Simulation summary

## tetragonal Mg7 O8 V1 in P4/mmm
r2SCAN+U results
crystal density: 3.85 g/cm3
energy relative to competing phases: 6 meV/atom

## hexagonal In1 Rh1 Sb2 in P6₃/mmc
r2SCAN+rVV10 results
crystal density: 8.08 g/cm3
energy relative to competing phases: 255 meV/atom
E_coh per atom: 3.68 eV atom⁻¹
DOS(EF): 0.43 per eV per atom

## orthorhombic Al1 Mn1 Si1 in Fdd2
r²SCAN results
crystal density: 4.93 g/cm3
energy relative to competing phases: 61 meV/atom
E_coh per atom: 4.09 eV atom⁻¹

## rhombohedral Mg1 Ni5 Sc1 in R3̄m
r²SCAN results
crystal density: 6.70 g/cm3
energy relative to competing phases: 17 meV/atom
E_coh per atom: 4.45 eV atom⁻¹
DOS(EF): 0.83 per eV per atom

## rhombohedral O2 Rb1 Sc1 in R3̄m
r2SCAN+rVV10 results
crystal density: 4.66 g/cm3
E_coh per atom: 5.69 eV atom⁻¹

## monoclinic Ba1 Te6 W2 Zn1 in C2/m
r²SCAN results
crystal density: 6.98 g/cm3
energy relative to competing phases: 75 meV/atom
E_coh per atom: 3.84 eV atom⁻¹
DOS(EF): 0.15 per eV per atom

## TiAsPSe6 in R3
r²SCAN results
crystal density: 4.06 g/cm3
energy relative to competing phases: 58 meV/atom
E_coh per atom: 3.36 eV atom⁻¹

## trigonal Al1 N1 Zn1 in P3m1
r²SCAN results
crystal density: 4.65 g/cm3
energy relative to competing phases: 162 meV/atom
E_coh per atom: 4.21 eV atom⁻¹
DOS(EF): 0.16 per eV per atom

## hexagonal C2 O5 Rh1 in P6₃/mmc
r2SCAN+rVV10 results
crystal density: 2.65 g/cm3
energy relative to competing phases: 368 meV/atom
E_coh per atom: 5.30 eV atom⁻¹
DOS(EF): 0.15 per eV per atom

## hexagonal Li2 Mo3 N6 Ni1 in P6₃22
r²SCAN results
crystal density: 6.63 g/cm3
energy relative to competing phases: 64 meV/atom
E_coh per atom: 5.04 eV atom⁻¹
DOS(EF): 0.36 per eV per atom

## tetragonal Hf1 Mg2 V1 in I4/mmm
r²SCAN results
crystal density: 5.73 g/cm3
energy relative to competing phases: 89 meV/atom
E_coh per atom: 3.53 eV atom⁻¹
DOS(EF): 0.20 per eV per atom

## triclinic Cd5 F4 H6 O8 Pb1 in P1
r2SCAN+rVV10 results
crystal density: 6.10 g/cm3
energy relative to competing phases: 25 meV/atom
E_coh per atom: 3.60 eV atom⁻¹

## BiRuTaO7 in P1
r2SCAN+rVV10 results
crystal density: 8.01 g/cm3
energy relative to competing phases: 58 meV/atom
E_coh per atom: 5.56 eV atom⁻¹
DOS(EF): 0.11 per eV per atom

## tetragonal Fe1 O7 Sb1 Sr3 in I4mm
r2SCAN+U results
crystal density: 5.58 g/cm3
energy relative to competing phases: 36 meV/atom

## orthorhombic O6 Se1 Sr2 Zn1 in Pca2₁
r2SCAN+rVV10 results
crystal density: 4.62 g/cm3
energy relative to competing phases: 36 meV/atom
E_coh per atom: 4.61 eV atom⁻¹

## triclinic Si1 Ta4 in P1̄
r²SCAN results
crystal density: 14.41 g/cm3
energy relative to competing phases: 118 meV/atom
E_coh per atom: 7.57 eV atom⁻¹
DOS(EF): 0.58 per eV per atom

## orthorhombic Cr1 Nb1 O6 Y1 in Pna2₁
r2SCAN+U results
crystal density: 5.34 g/cm3
energy relative to competing phases: 60 meV/atom

## hexagonal Ni1 Sb2 V2 in P6̄m2
r²SCAN results
crystal density: 7.51 g/cm3
energy relative to competing phases: 41 meV/atom
E_coh per atom: 4.04 eV atom⁻¹
DOS(EF): 0.15 per eV per atom

## CaNb2S6 in P1
r²SCAN results
crystal density: 3.35 g/cm3
energy relative to competing phases: 79 meV/atom
E_coh per atom: 4.93 eV atom⁻¹
DOS(EF): 0.20 per eV per atom

## PO2F in P212121
r2SCAN+rVV10 results
crystal density: 2.80 g/cm3
energy relative to competing phases: 11 meV/atom
E_coh per atom: 4.90 eV atom⁻¹

## monoclinic As1 O6 Sc3 in P2₁/m
r2SCAN+rVV10 results
crystal density: 3.70 g/cm3
energy relative to competing phases: 57 meV/atom
E_coh per atom: 6.49 eV atom⁻¹

## Sc3Ge2 in Pmma
r²SCAN results
crystal density: 4.64 g/cm3
energy relative to competing phases: 76 meV/atom
E_coh per atom: 4.82 eV atom⁻¹
DOS(EF): 0.55 per eV per atom

## tetragonal Te1 V1 in P4/nmm
r2SCAN+rVV10 results
crystal density: 5.79 g/cm3
energy relative to competing phases: 310 meV/atom
E_coh per atom: 4.02 eV atom⁻¹

## triclinic K2 Mo1 O5 in P1, no spin
r2SCAN+rVV10 results
crystal density: 3.31 g/cm3
E_coh per atom: 4.66 eV atom⁻¹